Simulation summary

* Cr (elemental chromium) (Fm-3m): PBE density of states within about 0.2 eV of the Fermi level 1.846 states/eV per atom, mean Fermi velocity 3.144 10⁵ m/s
* SeTe4Zn5 (R3m): Stillinger-Weber (force field) volume 27.2 Å³/atom
* CsH2Na (R-3m): PBEsol energy of formation -0.12 eV/atom
* L12 Ni3Pd (Pm-3m): PET-OMat-S (machine-learned potential) energy of formation 0.03 eV/atom